formula & symmetry & theory & remark & magnetic moment [Bohr magnetons per atom] \\
\hline
Zr4Si7 & P-4m2 & DFT-r2SCAN & - & 0.0 \\
GaGe6As & I-42m & DFT-r2SCAN & - & 0.0 \\
BiCu2O2(PO4) & Pnma & DFT-HSE06 & - & 0.0 \\
CsVSe2 & P-1 & DFT-r2SCAN & - & 0.0 \\
Tl2HgS4 & I-42d & r2SCAN+rVV10 & - & 0.0 \\
Ti5Ag2C3 & R-3m & DFT-PBEsol & - & 0.0 \\
CuAlGeSiAs4 & I-4 & DFT-r2SCAN & - & 0.0 \\
LiCu5HfWTe8 & Imm2 & DFT-HSE06 & - & 0.0 \\
Mn3InO6 & Ia-3 & DFT-r2SCAN & - & 0.0 \\
tin arsenide (SnAs) & C2/m & DFT-r2SCAN & - & 0.0 \\
RbErSbF7 & P-1 & r2SCAN+rVV10 & 4f moments left out & 0.0 \\
MgIn2SnP4 & I-42m & r2SCAN+rVV10 & - & 0.0 \\